DFT results

alpha-YbAlB4 / r²SCAN / field gradient Vzz (Al) 0.50 ×10²¹ V/m² / field gradient's asymmetry (Al) 0.74 / quadrupole coupling size (Al) 1.77 MHz / highest NQR line (Al) 0.489 MHz
BaCaV2O7 [Pnma] / r²SCAN / field gradient Vzz (Ba) 8.80 ×10²¹ V/m² / field gradient's asymmetry (Ba) 0.70 / quadrupole coupling size (Ba) 50.2 MHz / highest NQR line (Ba) 27.1 MHz / field gradient Vzz (Ca) 4.19 ×10²¹ V/m² / field gradient's asymmetry (Ca) 0.51
LaNiCuGaSn [P4/nmm] / r²SCAN / field gradient Vzz (La) 7.16 ×10²¹ V/m² / field gradient's asymmetry (La) 0.00 / quadrupole coupling size (La) 35.7 MHz / highest NQR line (La) 7.64 MHz / field gradient Vzz (Ni) -1.31 ×10²¹ V/m² / field gradient's asymmetry (Ni) 0.00
SrPt2In [R-3m] / r²SCAN / field gradient Vzz (Sr) -8.03 ×10²¹ V/m² / field gradient's asymmetry (Sr) 0.00 / quadrupole coupling size (Sr) 59.2 MHz / highest NQR line (Sr) 9.87 MHz / field gradient Vzz (In) 22.1 ×10²¹ V/m² / field gradient's asymmetry (In) 0.00
Ti6Co2Ni [Fmmm] / r²SCAN / field gradient Vzz (Co) -2.05 ×10²¹ V/m² / field gradient's asymmetry (Co) 0.10 / quadrupole coupling size (Co) 20.9 MHz / highest NQR line (Co) 4.47 MHz / field gradient Vzz (Ni) 0.38 ×10²¹ V/m² / field gradient's asymmetry (Ni) 0.62
LiTl2GdCl6 [P-1] / r²SCAN+rVV10 / field gradient Vzz (Li) 0.035 ×10²¹ V/m² / field gradient's asymmetry (Li) 0.04 / quadrupole coupling size (Li) 0.034 MHz / highest NQR line (Li) 0.017 MHz / field gradient Vzz (Tl) -6.29 ×10²¹ V/m² / field gradient's asymmetry (Tl) 0.03
La5ScAg6 [Immm] / r²SCAN / field gradient Vzz (Sc) 0.76 ×10²¹ V/m² / field gradient's asymmetry (Sc) 0.56 / quadrupole coupling size (Sc) 4.06 MHz / highest NQR line (Sc) 0.841 MHz
K2PdSe2 [Immm] / r²SCAN+rVV10 / field gradient Vzz (K) 1.42 ×10²¹ V/m² / field gradient's asymmetry (K) 0.45 / quadrupole coupling size (K) 2.07 MHz / highest NQR line (K) 1.07 MHz / field gradient Vzz (Se) -20.9 ×10²¹ V/m² / field gradient's asymmetry (Se) 0.17
MgZn2BeO4 [I-42m] / r²SCAN / field gradient Vzz (Mg) 2.00 ×10²¹ V/m² / field gradient's asymmetry (Mg) 0.00 / quadrupole coupling size (Mg) 9.63 MHz / highest NQR line (Mg) 2.89 MHz / field gradient Vzz (Zn) -1.85 ×10²¹ V/m² / field gradient's asymmetry (Zn) 0.00
SrAu2SiTe4 [I222] / r²SCAN+rVV10 / field gradient Vzz (Sr) -3.77 ×10²¹ V/m² / field gradient's asymmetry (Sr) 0.36 / quadrupole coupling size (Sr) 27.8 MHz / highest NQR line (Sr) 4.59 MHz / field gradient Vzz (Si) 0.58 ×10²¹ V/m² / field gradient's asymmetry (Si) 0.90
Mg7Zn2 [P-3m1] / r²SCAN / field gradient Vzz (Zn) 1.19 ×10²¹ V/m² / field gradient's asymmetry (Zn) 0.00 / quadrupole coupling size (Zn) 3.50 MHz / highest NQR line (Zn) 1.05 MHz
Y4SbAs2Se [P2/m] / r²SCAN+rVV10 / field gradient Vzz (Sb) 1.17 ×10²¹ V/m² / field gradient's asymmetry (Sb) 0.08 / quadrupole coupling size (Sb) 15.3 MHz / highest NQR line (Sb) 4.59 MHz / field gradient Vzz (Se) -2.17 ×10²¹ V/m² / field gradient's asymmetry (Se) 0.23